Calculated properties

With HSE06 on r2SCAN geometries, we obtain for an added Ru atom in a-AlN (charge q = +1, average of all cells) (remark: not checked against measurements; a learned potential made the glass) an Em for migration 10 Å away from the lowest-energy site of 3.15 eV.